Simulation summary

r2SCAN ΔSCF on r2SCAN+rVV10 geometries gives a surface Ge atom (bonded to 3 Ge, and to F of the adsorbate; 0.4 Å below the adsorbate-free surface's top heavy atom; one of 3 alike) beside reacted ClF3 (split into Cl (on Ge) and 3 × F (on Ge)) on bare Ge(100) slab with p(2×2) dimer buckling (θ = 0.78 nm⁻²) (remark: a 3p hole stands in for the 3d one; other products may be lower) a Ge 3d5/2 binding energy (referenced to the vacuum level of the adsorbate-free surface, calibrated to one measured line) of 34.48 eV, a Ge 3d5/2 binding energy shift relative to the substrate peak of 0.68 eV, a Ge 3d5/2 CLS in the initial-state approximation, relative to the substrate peak of 0.35 eV and a screening component of the substrate-referenced germanium 3d5/2 binding-energy shift of 0.33 eV.